Simulation summary

formula  symmetry  theory  separation of the closest pair of atoms [Å]
TiCoSi  P2_1/m  GGA-PBEsol  2.251